DFT results

Compound, Symmetry, Theory, Electronic dielectric permittivity ε_el (r2SCAN meta-GGA), observed
Cs2P4S11, C2, DFT (r2SCAN), 4.47, -
Be2(SO4)F2, I-42m, DFT (r2SCAN), 1.85, -
orthorhombic Ba2TaO3N, Cmc21, DFT (r2SCAN), 5.23, -
trigonal YPO4·H2O, P32, DFT (r2SCAN), 3.02, -
tetragonal RhSbO4, I41md, DFT (r2SCAN), 6.73, -
BiPoCl, P3m1, DFT (r2SCAN), 10.08, -
K2HP3O9, P1, DFT (r2SCAN), 2.05, -
Cs5I4Br, R-3m, DFT (r2SCAN), 3.14, -
orthorhombic TlGaO2, P212121, DFT (r2SCAN), 5.10, -
orthorhombic Bi2S3 (bismuth sulfide), Pnma, DFT (r2SCAN), 15.55, electronic permittivity 10.9 (orthorhombic)
rhombohedral SiClF3 (chlorotrifluorosilane), R3m, DFT (r2SCAN), 1.77, -
orthorhombic Na2TiO3, Cmc21, DFT (r2SCAN), 2.81, -
orthorhombic NaGe2N3, Imm2, DFT (r2SCAN), 4.83, -
tetragonal AgInSi2As4, I-4, DFT (r2SCAN), 13.59, -
triclinic Y6RuI10, P-1, DFT (r2SCAN), 7.13, -
monoclinic LaBiOS2, P21/m, DFT (r2SCAN), 10.23, -